DFT results

## Ga₂Ru (Fddd)
r2SCAN meta-GGA results
modulus of the gallium nuclear quadrupole coupling e²Qq/h: 29.6 MHz
highest pure quadrupole resonance frequency of gallium: 14.9 MHz

## CaKCsBr₄ (I4mm)
r²SCAN+rVV10 results
modulus of the potassium nuclear quadrupole coupling e²Qq/h: 0.975 MHz
highest pure quadrupole resonance frequency of potassium: 0.488 MHz
Ca-site Vzz: -0.49 ×10²¹ V/m²
calcium electric field gradient (EFG) asymmetry parameter: 0.00
modulus of the calcium nuclear quadrupole coupling e²Qq/h: 0.483 MHz
highest pure quadrupole resonance frequency of calcium: 0.104 MHz

## ordered NaSr₀.₅Ca₀.₅Cl₃ (R3)
r²SCAN+rVV10 results
modulus of the calcium nuclear quadrupole coupling e²Qq/h: 0.281 MHz
highest pure quadrupole resonance frequency of calcium: 0.060 MHz

## AlCu₃ (P6₃/mmc)
r2SCAN meta-GGA results
modulus of the aluminum nuclear quadrupole coupling e²Qq/h: 0.245 MHz
highest pure quadrupole resonance frequency of aluminum: 0.074 MHz

## In₄Ca₉H (I4/m)
r2SCAN meta-GGA results
modulus of the hydrogen nuclear quadrupole coupling e²Qq/h: 0.0031 MHz
highest pure quadrupole resonance frequency of hydrogen: 0.0023 MHz

## InCuPt₆ (P4/mmm)
r2SCAN meta-GGA results
modulus of the indium nuclear quadrupole coupling e²Qq/h: 6.87 MHz
highest pure quadrupole resonance frequency of indium: 1.15 MHz

## BeCa₂Ge₂O₇ (P4̄2₁m)
r2SCAN meta-GGA results
modulus of the beryllium nuclear quadrupole coupling e²Qq/h: 0.071 MHz
highest pure quadrupole resonance frequency of beryllium: 0.036 MHz
Ge-site Vzz: 9.45 ×10²¹ V/m²
germanium electric field gradient (EFG) asymmetry parameter: 0.55
modulus of the germanium nuclear quadrupole coupling e²Qq/h: 44.8 MHz
highest pure quadrupole resonance frequency of germanium: 7.28 MHz

## ordered LaIr₂As₀.₅P₁.₅ (P4̄m2)
r2SCAN meta-GGA results
modulus of the arsenic nuclear quadrupole coupling e²Qq/h: 49.4 MHz
highest pure quadrupole resonance frequency of arsenic: 24.7 MHz